Simulation summary

With SevenNet-0 (machine-learned potential), we obtain for TaRu5Si4 in P4/mmm (+0.75% biaxial strain in the (110) plane) an average volume per atom of 13.4 A^3/atom. Calculations on tetragonal GaAsS4 in I-4 with LDA (remark: doubtful: it relaxed to a cell whose proportions differ from the given one's by over 8%) yield an average volume per atom of 21.7 A^3/atom. With vdW-DF-cx, we obtain for monoclinic ordered PtS1.5Se0.5 in Pm an average volume per atom of 18.5 A^3/atom. With r2SCAN+D3(BJ), we obtain for HfVI6 in C2/m an average volume per atom of 37.8 A^3/atom.